Compound & Symmetry & Method & Remark & Result \\
\hline
Ti3GeO8 & C222 & DFT-r2SCAN & - & calculated band gap 2.79 eV \\
TiMo$_3$ & P4/nmm & DFT-HSE06 & doubtful & density of states within about 0.2 eV of the Fermi level 0.546 states/eV per atom \\
In$_2$Ga$_2$S$_3$Se & P3m1 & HSE06+D3 & without LO-TO splitting & highest zone-center phonon frequency 337 cm-1 \\
NbV$_4$W & F$\bar{4}$3m & MACE-MPA-0 (machine-learned potential) & - & lowest optical phonon at the zone centre (negative if imaginary) 134.6 cm⁻¹ \\